{"compound": "hexagonal Bi2Sr3Ba3N2(10-10) slab", "space_group": "P63/mmc, #194", "method": "r²SCAN+rVV10", "remark": "may be polar", "surface energy [J/m2]": 0.75}
{"compound": "tetragonal Tl2Cu2Nb3", "space_group": "I4/mmm, #139", "method": "r2SCAN meta-GGA", "magnetic moment per atom [μ_B/atom]": 0.00}
{"compound": "triclinic Rh7Ta4Hf2GeSb5Te", "space_group": "P1, #1", "method": "r2SCAN meta-GGA", "cell volume per atom [Å3/atom]": 20.3}
{"compound": "rhombohedral TaCsF6", "space_group": "R-3, #148", "method": "HSE06 hybrid DFT", "calculated energy gap [eV]": 8.68}
{"compound": "monoclinic AlGaP12N22", "space_group": "Pm, #6", "system": "interstitial H (H_i)", "method": "the study of a defect in DD-RSH-CAM (with r²SCAN+rVV10's lattice and size correction)", "EC − ED of interstitial hydrogen (DD-RSH-CAM) [eV]": 0.76, "defect acceptor level above the VBM (DD-RSH-CAM) [eV]": 3.25, "deepest defect level from the nearest band edge (DD-RSH-CAM) [eV]": 0.76, "DD-RSH-CAM formation energy of H_i⁺ at the VBM referenced to H2 gas [eV]": -1.58}
{"compound": "tetragonal GeS2", "space_group": "I-4, #82", "method": "HSE06 hybrid DFT", "calculated energy gap [eV]": 3.72, "observed": "GeS2 (phase not stated): band gap 3.4 eV"}
{"compound": "V2Ru3Ir3", "space_group": "P-6m2", "method": "r2SCAN meta-GGA", "density [g cm⁻³]": 14.99, "energy above the lowest-energy combination of other phases [meV atom⁻¹]": 20, "atomization energy per atom [eV atom⁻¹]": 6.56, "density of states at the Fermi energy [per eV per atom]": 1.02}
{"compound": "trigonal In3Ni(11-21) slab", "space_group": "P-3m1, #164", "system": "no spin", "method": "RPBE", "E_vac − EF [eV]": 3.87}